Simulation summary

compound	space group	system	method	surface formation energy [J m⁻²]
orthorhombic SrSnO3	Pnma	(001) surface, 11.4 Å film	DFT-r2SCAN	1.41
HfWO$_{4}$(110)	I4$_{1}$md	7.2 Å slab	r²SCAN+D3(BJ)-ATM	1.48